DFT results

Q: What does rev-vdW-DF2 give for Pb3SnS8 (space group R-3) (remark: doubtful: it includes the strain energy of another functional's geometry)?
A: The energy of mixing ΔE_mix (reference states: PbS2 and SnS2, both in space group Pa-3) is -0.390 meV atom⁻¹.